DFT results

With DD-RSH-CAM, we obtain for As on Si's site in Si2CN4 (Aea2) (remark: this method missed its lab check) a trap level E<sub>t</sub> − E<sub>v</sub> (+/−) of 3.72 eV and a trap depth E<sub>c</sub> − E<sub>t</sub> (+/−) of 3.74 eV.